Simulation summary

PBEsol run on ZrTiPd (space group No. 123), (1 1 0) surface plane, 9.0 Å thick layer finished: density of states within about 0.2 eV of the Fermi level = 1.204 states/eV per atom
r2SCAN run on AuAg8 (space group I4/mmm) finished: volume = 17 Å³/atom
LAK run on AlBN₂ (space group No. 115), neutral N-site vacancy (V_{N}) (next to 4 B), 32-atom supercell (remark: doubtful) finished: net spin moment of the cell = 0.043 μB, largest spin moment on one atom = 0.005 μB
BEEF-vdW run on Cu₈In₃Sn (space group No. 8), neutral Cu-site vacancy (V_{Cu}) (site 1 of 4), 36-atom supercell finished: density of states within about 0.4 eV of the Fermi level = 0.259 states/eV per atom
PBEsol run on RhAu₄ (space group No. 87) finished: density of states within about 0.2 eV of the Fermi level = 0.686 states/eV per atom, shear modulus (Hill average) = 43.07 GPa, Young's modulus (Hill average) = 120.2 GPa, elastic constant C11 = 242.0 GPa, elastic constant C12 = 163.3 GPa, elastic constant C13 = 173.7 GPa
vdW-DF run on CaPd₆Bi (space group No. 123), Zr substituting for Ca (Zr_{Ca}), substitution level 1/4 finished: density of states within about 0.4 eV of the Fermi level = 0.395 states/eV per atom
PET-OMAD-S (machine-learned potential) run on MgCdZn8O10 (space group Cmmm) finished: volume = 10 Å³/atom
HISS+SOC run on Ba2AuP (space group R3m), (11-20) surface, 6.8 Å film finished: theoretical smallest direct gap = 1.232 eV